Simulation summary

BaTaO3 in No. 221 by LDA (VWN) → density of states within about 0.2 eV of the Fermi level 0.234 states/eV per atom
AgYScAl in No. 216 by LDA → formation energy -0.36 eV/atom
HfTi2Fe3Al6 in No. 44 by PET-OMat-S (machine-learned potential) → lowest optical phonon at the zone centre (negative if imaginary) 88.60 cm⁻¹
In4GaAs5 in No. 44 by GGA-PBEsol → volume 27.0 Å³/atom
Ba2SrCaS4 in No. 10 by TASK → hole mass (harmonic mean over directions) 0.751 m_e
CdHgZn2S4 in No. 38 by GGA-PBEsol → bulk modulus 69 GPa
L12 Fe3Pt in No. 221 by r²SCAN+rVV10 → density of states within about 0.4 eV of the Fermi level 0.870 states/eV per atom, spin polarisation near the Fermi level -73.42 %, largest spin moment on one atom 3.103 μB; vs lab value: ordered moment 2.7 μB (Cu3Au type, for Fe, 4.2 K, atomically ordered)
Ru2AlSi in Fm-3m, +1% uniaxial strain along [110], other dimensions held by GGA-PBEsol → density of states within about 0.2 eV of the Fermi level 0.438 states/eV per atom, mean Fermi velocity 6.011 10⁵ m/s, energy relative to the unstrained cell 1.626 meV/atom, uniaxial stress, positive in tension 4.064 GPa